r2SCAN run on amorphous InGaZnO4 with a low mass density of 4.75 g cm⁻³, Ga atom (bonded to 5 O; 3.14 Å from the defect) at an O vacancy holding one H (charge -1; as H on metal; the missing O was bonded to 1 In, 1 Ga and 2 Zn; nearest metals Zn at 1.7 Å, Ga at 2.0 Å, Zn at 2.3 Å, In at 2.5 Å and Zn at 3.2 Å) (remark: such values missed their lab check; a learned potential made the glass; it may ionize in a larger cell; metals trap two of the electrons, and in HSE06 such forms are almost never as stable as charge +1; the sign means little, as η is near 1) finished: ⁷¹Ga quadrupolar coupling constant C_Q = -12.8 MHz, EFG asymmetry parameter η = 0.97
r2SCAN run on am-Ga2O3, Ga atom (bonded to 4 O; to 5 O without the defect; 1.93 Å from the defect) at an O vacancy (charge 0; the missing O was bonded to 3 Ga; nearest metals Ga at 1.3 Å, Ga at 1.8 Å, Ga at 1.9 Å, Ga at 3.2 Å and Ga at 3.4 Å) (remark: such values missed their lab check; a learned potential made the glass; includes a lasting rearrangement of the glass) finished: ⁷¹Ga quadrupolar coupling constant C_Q = 40.2 MHz, EFG asymmetry parameter η = 0.29
LAK on r²SCAN geometries run on amorphous phase of In-Ga-Zn-O with 2:2:1 cation stoichiometry, Ga atom (bonded to 4 O at 1.84 to 1.89 Å), undefected host, quenched structure no. 6 (remark: such values missed their lab check; a learned potential made the glass) finished: ⁷¹Ga quadrupolar coupling constant C_Q = 16.2 MHz